We ran r2SCAN meta-GGA on orthorhombic YFe₂Al₁₀ [Cmcm] and found that its rms group velocity of electrons at the Fermi energy is 2.20 10⁵ m/s, its intraband plasma frequency for a-axis polarisation is 1.01 eV, its b-axis plasma frequency is 1.96 eV and its plasma frequency along the c axis is 1.45 eV.
When monoclinic Bi₃Te₂S₂ [C2/m] is calculated with r2SCAN+rVV10, the net magnetization is 0.00 μB/atom.